{"compound": "the gas-phase oxidative addition Pt(CH3)2 + GeH4 → PtH(GeH3)(CH3)2", "method": "ωB97X-D3(BJ)", "remark": "a species has a lower, rearranged form; the bond is only partly broken in the product", "Pt Hirshfeld charge (product) [e]": 0.25}